Computed values

Formula; Space group; Functional; Energy separation between the spin-up and spin-down valence band maxima [eV]; E_CBM(opposite spin) − E_CBM [eV]
Rb3CaNp2O9; P3m1; r2SCAN+U; 0.00; 0.06